DFT results

Crystal & Case & Method & Remark & Result \\
\hline
InGaZnO4 (amorphous, low density, 4.75 g/cm³) & Ga atom (bonded to 4 O at 1.81 to 1.88 Å), non-defective cell, melt-quench realization 5 & r²SCAN with semicore states & such values missed their lab check; a learned potential made the glass & quadrupole coupling C_Q of ⁷¹Ga 18.5 MHz \\
amorphous gallium-zinc oxide (2:1 Ga:Zn) & Ga atom (bonded to 4 O; 3.82 Å from the defect) at an O vacancy (charge 0; the missing O was bonded to 3 Ga; nearest metals Ga at 1.4 Å, Ga at 1.6 Å, Ga at 2.3 Å, Zn at 3.2 Å and Ga at 3.3 Å) & HSE06 on r²SCAN geometries & such values missed their lab check; a learned potential made the glass & quadrupole coupling C_Q of ⁷¹Ga 24.8 MHz \\
amorphous phase of In-Ga-Zn-O with 2:1:1 cation stoichiometry & Ga atom (bonded to 5 O; 3.92 Å from the defect) at an O vacancy (charge +2; the missing O was bonded to 2 In, 1 Ga and 1 Zn; nearest metals Zn at 2.2 Å, Ga at 2.4 Å, In at 2.4 Å, In at 2.6 Å and Zn at 3.5 Å) & HSE06 on r²SCAN geometries & such values missed their lab check; a learned potential made the glass & quadrupole coupling C_Q of ⁷¹Ga 11.9 MHz \\
amorphous phase of In-Ga-Zn-O with 4:2:3 cation stoichiometry & Ga atom (bonded to 4 O and 1 H; to 5 O without the defect; 1.98 Å from the defect) at an O vacancy holding one H (charge +1; as H on metal; the missing O was bonded to 2 In and 2 Ga; nearest metals Ga at 1.8 Å, Ga at 2.1 Å, In at 2.5 Å, In at 2.5 Å and Zn at 3.2 Å) & HSE06 on r²SCAN geometries & such values missed their lab check; a learned potential made the glass & quadrupole coupling C_Q of ⁷¹Ga 22.8 MHz \\
amorphous phase of In-Ga-Zn-O with 1:4:1 cation stoichiometry & Ga atom (bonded to 5 O; 3.81 Å from the defect) at interstitial H (charge +1; as a hydroxyl; nearest metals Ga at 2.3 Å, Zn at 2.5 Å, Ga at 2.5 Å, Ga at 2.5 Å and Zn at 2.8 Å) & DFT-r2SCAN & such values missed their lab check; a learned potential made the glass & quadrupole coupling C_Q of ⁷¹Ga 9.1 MHz; field-gradient asymmetry η 0.84 \\
amorphous gallium-zinc oxide (1:1 Ga:Zn) & Ga atom (bonded to 4 O; 2.52 Å from the defect) at interstitial H (charge -1; as a hydroxyl; nearest metals Zn at 2.3 Å, Ga at 2.3 Å, Ga at 2.5 Å, Ga at 3.2 Å and Zn at 3.3 Å) & LAK on r²SCAN geometries & such values missed their lab check; a learned potential made the glass; it may ionize in a larger cell; metals trap two of the electrons, and in HSE06 such forms are almost never as stable as charge +1; includes a lasting rearrangement of the glass & quadrupole coupling C_Q of ⁷¹Ga 29.3 MHz \\
amorphous In-Ga oxide (In:Ga = 1:5) & Ga atom (bonded to 4 O; to 5 O without the defect; 3.42 Å from the defect) at an O vacancy holding one H (charge +1; as H on metal; the missing O was bonded to 1 In and 3 Ga; nearest metals Ga at 2.0 Å, In at 2.3 Å, Ga at 2.4 Å, Ga at 2.9 Å and In at 3.6 Å) & HSE06 on r²SCAN geometries & such values missed their lab check; a learned potential made the glass & quadrupole coupling C_Q of ⁷¹Ga -28.0 MHz \\
amorphous In-Ga-Zn oxide (In:Ga:Zn = 1:3:2) & Ga atom (bonded to 4 O; 3.50 Å from the defect) at an O vacancy (charge +2; the missing O was bonded to 1 In and 2 Ga; nearest metals Ga at 2.2 Å, In at 2.6 Å, Ga at 3.0 Å, Zn at 3.4 Å and In at 3.5 Å) & HSE06 on r²SCAN geometries & such values missed their lab check; a learned potential made the glass; includes a lasting rearrangement of the glass & quadrupole coupling C_Q of ⁷¹Ga 15.6 MHz \\